rhombohedral LaBr$_{2}$ (lanthanum(II) bromide) (space group R3m), +2.4% biaxial strain in the (0001) plane by r²SCAN+D3(BJ) (remark: without LO-TO splitting) → top zone-centre optical mode 173 cm^-1
rhombohedral ordered Cd$_{0.2}$Zn$_{0.8}$Se$_{0.8}$Te$_{0.2}$ (space group R3m), at 1 GPa by Stillinger-Weber (force field) (remark: without LO-TO splitting) → top zone-centre optical mode 331 cm^-1
cubic TiIr$_{7}$ (space group Fm$\bar{3}$m), -1% biaxial strain in the (001) plane by GFN1-xTB (tight binding) (remark: without LO-TO splitting) → top zone-centre optical mode 184 cm^-1
tetragonal TaCu$_{5}$Al$_{4}$ (space group P4/mmm) by r2SCAN (remark: without LO-TO splitting) → top zone-centre optical mode 315 cm^-1
orthorhombic Mn$_{3}$Ga$_{2}$Al (space group Cmmm), +3% shear strain between [010] and [001] by PET-OMat-S (machine-learned potential) (remark: without LO-TO splitting) → top zone-centre optical mode 321 cm^-1
orthorhombic Ru$_{2}$AuAl$_{3}$ (space group Cmmm) by r2SCAN (remark: without LO-TO splitting) → top zone-centre optical mode 346 cm^-1
Cl3F (space group Cmc21), at 4 GPa by r²SCAN+D3(BJ) (remark: without LO-TO splitting) → top zone-centre optical mode 522 cm^-1
orthorhombic CSe$_{2}$ (carbon diselenide) (space group Cmce), at 1.5 GPa by rVV10 (remark: without LO-TO splitting) → top zone-centre optical mode 1230 cm^-1